DFT-r2SCAN predicts that P21/c HfO₂ with 6.25% of the cations replaced by Sn (clamped to the polar phase's (001) plane at +2% biaxial strain, in its own lowest orientation, one quasi-random Hf30Sn2O64 cell) (remark: not checked against measurements) has an energy referenced to the polar Pca21 film of -87.1 meV per formula unit.

DD-PBE0 on HSE06 geometries gives Cl on O's site next to Hf on Zr's site in monoclinic ZrO2 in P21/c (charge 0, spin 1/2, on the O site with 3 Zr at a mean 2.09 Å, about C1 symmetry, nucleus: Cl with 1 Hf at 2.42 Å, 2 Zr at 2.44 to 2.59 Å and 3 O at 2.65 to 2.70 Å, part of the defect, 2.44 Å from the atom with the most spin) a N↑ − N↓ in the atom's Voronoi cell of 0.014 electrons.

DFT-HSE06 predicts that a C–Sc defect pair (C_O–Sc_Hf) in HZO in Pc (polar orthorhombic phase, Hf and Zr in alternate (001) planes, charge +2, spin 1/2, on the O site with 1 Hf and 2 Zr at a mean 2.11 Å, about C1 symmetry, nucleus: O with 2 Zr at 2.12 to 2.26 Å, 1 Sc at 2.15 Å and 1 Hf at 2.20 Å, 2.68 Å from the atom with the most spin) has a net p-electron spin within the atom's projector augmented-wave sphere of 0.010 electrons.

HISS predicts that a V_O filled by one H in amorphous In-Al-O, In:Al = 2:1 (remark: a learned potential made the glass; not checked against measurements; leaves out levels buried in the valence band; some of its traps are shallow in r2SCAN, and may ionise in a larger cell) has a standard deviation over sites of the occupied Kohn-Sham defect level, charge -1 of 0.44 eV.

HSE06 ΔSCF on r2SCAN+rVV10 geometries predicts that a C atom (in a molecule with no bond to the surface; bonded to 3 H and C; one of 3 alike) of intact adsorbed tBuNH2 on a-SiO₂ (4.1 OH/nm²) (coverage 0.69 per nm²) (remark: not checked against measurements; one small patch, and a learned potential made the glass; the surface is metastable, as it has a lower form; at best metastable, as a reacted form is lower) has a core-level C 1s binding-energy shift (relative to C bonded to 3 H and C in gaseous tBuNH2) of -0.32 eV.

rev-vdW-DF2 predicts that the reaction CH3* → CH2* + H* on Si-terminated NiSi2(111) precovered with 5.2 CH3 per nm² (1.15 nm² cell) (remark: this method missed its lab check on clean surfaces' barriers) has a reaction barrier measured from the adsorbed reactant of 1.62 eV, a reverse reaction barrier with respect to separately adsorbed products of 0.79 eV and a coverage-induced shift of the transition-state energy from its clean-surface value, both relative to the gas phase of 0.02 eV.

PBEsol ΔSCF on r2SCAN+rVV10 geometries predicts that a C atom (in C9H21O3Ti; bonded to H, O and 2 C; one of 3 alike) of the adsorbed product of the step O-H* + Ti(OiPr)4 → O-Ti(OiPr)3* + iPrOH on chlorinated (0001) surface of α-Al₂O₃ carrying 5.1 terminal (singly bonded) Cl and 5.1 bridging OH per nm² (coverage 0.73 per nm²) (remark: not checked against measurements; the product may have lower forms) has a core-level C 1s binding-energy shift (relative to C bonded to H, O and 2 C in gaseous Ti(OiPr)4) of 1.22 eV.

r2SCAN ΔSCF on r2SCAN+rVV10 geometries predicts that a C atom (in C6H7; bonded to 3 H and C) of reacted Pt(MeCp)Me3 (split into C2H6Pt (on Ni and Si), C6H7 (on Ni and Si) and CH3 (on Si)) on bare NiSi(010), in the setting Pnma, whose b is the shortest axis (coverage 0.89 per nm²) (remark: its lab check passed, but had no case like this; the thin slab distorts; the surface is metastable, as it has a lower form; other products may be lower) has a C 1s binding energy (referenced to the Fermi level, calibrated to one measured line) of 284.95 eV.

r2SCAN on r2SCAN+rVV10 geometries gives an N atom (in C8H24N4Ta; bonded to 2 C and Ta; one of 2 alike) of the adsorbed product of the step Ta(NMe2)5 → Ta(NMe2)4* + NMe2* on Ir(111) (clean surface) (coverage 0.98 per nm²) (remark: the product may have lower forms; a charge-transfer final state, so the main line may lie higher) a Bader charge on N in the core-hole state, including the charge of the hole of -1.18 e and an extra electrons in the adsorbate's Bader volumes with the core hole relative to the ground state (overestimate of charge transfer) of 0.83.

DFT-r2SCAN gives an O atom (bonded to 4 In; 3.64 Å from the defect) at an O vacancy with one H 3.4 Å away (charge -1; as H on metal; the missing O was bonded to 3 In and 1 Zn; the metals nearest to the vacant site are In at 1.7 Å, In at 2.0 Å, In at 2.4 Å, In at 2.5 Å and Zn at 3.7 Å) in amorphous InZnO_x (In/Zn = 5/1) (remark: such values missed their lab check; a learned potential made the glass; the structure isn't a minimum in HSE06; it may ionize in a larger cell; metals trap two of the electrons, and in HSE06 such forms are almost never as stable as charge +1) a ¹⁷O quadrupole coupling C_Q (eQV_zz/h) of -1.90 MHz and an asymmetry parameter of the nuclear quadrupole interaction of 0.69.

r2SCAN ΔSCF on HSE06 geometries predicts that an O atom (bonded to 4 Hf at 2.10 to 2.24 Å; 3.1 Å from the defect's centre; 2.6 Å into the monoclinic HfO2 from the interface) at an O vacancy (charge +2; 0.8 Å into the monoclinic HfO2 from the interface) in a stack of m-HfO₂(001) on a-SiO₂ (remark: atoms' shifts narrowly missed their lab check; one small model of the interface) has a ΔBE (O 1s, same atom, with defect minus without) of 0.85 eV.

HSE06-D3(BJ) on r2SCAN+rVV10 geometries gives one P atom on free-standing monolayer h-BN with a four-atom hole (one N and its three neighbours) whose 6 rim atoms are replaced by O (where it lands) a net spin magnetisation of 3 Bohr magnetons and a calculated Γ-point band gap (68-atom sheet supercell) of 3.81 eV.

LDA on r2SCAN+rVV10 geometries gives a freestanding (210) film of orthorhombic TiO₂ (brookite, space group Pbca) with a thickness of 4 cation layers (indexed on a 9.2 × 5.4 × 5.1 Å cell, with 4 H2O taken up on each face per 73 Å² cell) (remark: not checked against measurements; sensitive to the arrangement of H) an abs(E_vac(top face) − E_vac(bottom face)) of 0.39 eV.

r2SCAN+rVV10 predicts that cerium-doped ZrO₂ in the polar Pca2_1 phase, Ce on 6.25% of cation sites ((111) film at +1% biaxial strain, one quasi-random Zr30Ce2O64 cell, uniform polarization reversal with the polar and spacer layers swapping roles) (remark: not checked against measurements) has an energy barrier to polarisation reversal, ΔE_b of 28.7 meV per formula unit, a ΔE(reversed − initial), same dopant site occupancy of 0.0 meV per formula unit, a ferroelectric polarization P_s along c, half of the total reversal 2P_s of 48.4 μC cm⁻² and a spontaneous polarization in the film thickness direction of 27.9 μC cm⁻².

DFT-r2SCAN predicts that an In atom (bonded to 4 O; 4.00 Å from the defect) at interstitial H (charge -1; as a hydroxyl; nearest metals In at 2.5 Å, In at 2.5 Å, In at 2.7 Å, Zn at 2.8 Å and In at 2.9 Å) in amorphous InZnO_x (In/Zn = 1/1) (remark: not checked against measurements; a learned potential made the glass; it may ionize in a larger cell; metals trap two of the electrons, and in HSE06 such forms are almost never as stable as charge +1; without the cell's charged background, about 0.2 eV higher per unit of positive charge; with the core hole its sign may differ) has an initial-state contribution to the In 1s binding energy shift from the average over In atoms in the defect-free film of 0.38 eV and an initial-state chemical shift of the In 1s XPS binding energy from the same atom's defect-free value of -0.03 eV.

PBEsol on r2SCAN geometries predicts that vacancy-assisted Be migration in hexagonal tantalum mononitride in P6̄m2 (on Ta's site, paired with a vacancy of Ta) (remark: not checked against measurements; a structure wasn't relaxed in its final electronic state; activation energies built on it missed their lab check) has an E_m along [001] of 2.89 eV, an upper bound on the barrier to 3D long-range migration, E_m of 3.43 eV and a highest saddle-point energy for solute jumps, relative to the most stable solute–vacancy pair of 2.89 eV.